Cs2NaFeCl6 double perovskite (Fm-3m), (110) surface, 10.9 Å film | hybrid DFT (HSE06) | electron affinity: 4.78 eV
BaCuSi (P-6m2), Pd substituting for Cu, 1 in 12 | DFT (r2SCAN) | lattice constant a: 4.161 Å | lattice constant c: 5.037 Å | mean distance from the doped site to its 3 nearest neighbours: 2.446 Å | change in volume per atom: 0.266 %